{"formula": "GdAl22O34", "sg": "P-1, No. 2", "xc": "DFT (r2SCAN)", "occupation n_2p per O atom": 5.2, "VBM-referenced center of mass of the occupied O 2p partial DOS [eV]": -7.34}